Computed values

Q: What does r²SCAN give for rhombohedral Ca5Al2(0001) in R-3m, rhombohedral?
A: The surface energy is 0.5 J/m².

Q: What does r2SCAN+DMFT at 600 K with a fixed double counting give for Mn3Ni9Ga4 in P4/mmm?
A: The magnetic ions' share of the states at the poorer edge of the gap by DMFT, taken as 0 if there is no gap or a wide band sets it is 0.00 % and the mean lasting moment of the Mn atoms by DMFT is 3.43 μB.

Q: What does r²SCAN give for ScTi2N2 in C2/m?
A: The volume is 12 Å³ per atom.

Task: estimate the r2SCAN+rVV10 result for monoclinic MnC4N4H20Te2 in C2/c, monoclinic.
Answer: shear modulus 5 GPa and Young's modulus 14 GPa

Task: estimate the r2SCAN+U result for cubic MnSc2O4 in Fd-3m, cubic.
Answer: density 4.01 g/cm³ and energy above competing phases 0 meV/atom

Task: estimate the r²SCAN result for tetragonal CaCu2Zn9(001) in I4_1/amd, tetragonal.
Answer: surface energy 1.3 J/m²

Task: estimate the r²SCAN result for monoclinic AlNbO4 in C2/m, monoclinic.
Answer: bulk modulus 213 GPa

Q: What does PBEsol+DMFT at 600 K give for tetragonal Mg14ZnMnO16 in P4/mmm, tetragonal?
A: The magnetic ions' share of the states at the poorer edge of that gap is 0.00 %.

Q: What does r2SCAN+U+rVV10 give for rhombohedral V3MoO6 in R3, rhombohedral?
A: The volume is 11 Å³ per atom.

Task: estimate the GGA-PBEsol result for tetragonal Nb4FeP in P4/mcc, tetragonal.
Answer: volume 15 Å³ per atom

Task: estimate the optB86b-vdW result for monoclinic Sb3Se4 in C2/m, monoclinic.
Answer: formation energy -0.2 eV per atom

Q: What does DD-r2SCANH with spin-orbit coupling give for orthorhombic SrZnSnSe4 in Ama2, orthorhombic?
A: The calculated band gap is 3.0 eV.
In the lab, SrZnSnSe4 (orthorhombic) shows a band gap of 2.14 eV.